Simulation summary

At the DD-PBE0 on HSE06 geometries level, interstitial Ru in diamond cubic Si (Fd-3m) (charge 0, spin 1, about Td symmetry, nucleus: Si with 4 Si at 2.35 to 2.36 Å, 4.73 Å from the atom with the most spin, mean of 4 alike) (remark: the isotropic part lacks core polarization) shows an isotropic ²⁹Si hyperfine coupling a of 1.02 MHz and an axial ²⁹Si hyperfine coupling b (A∥ = a + 2b) of -0.12 MHz.